Calculations on ZnP4 (P21/c) with r2SCAN yield an effective electron mass at 19° to the a* axis of 0.27 m0, an electron effective mass along a direction 19° from [001] of 0.61 m0 and a b-axis electron effective mass of 0.65 m0. With r2SCAN+rVV10, we obtain for Ag3BiSe3 (R-3) a m$_{e}$* in the ab plane of 0.27 m0 and an effective electron mass in the c direction of 0.31 m0. With r2SCAN+rVV10, we obtain for C34H22N6O14Zn4 (P-1) an effective electron mass in the a direction of 3.2 m0. Calculations on CsNaNbCl$_{6}$ (P-31c) with r2SCAN+rVV10 yield a m$_{e}$* in the ab plane of 4.8 m0 and an effective electron mass in the c direction of 14 m0.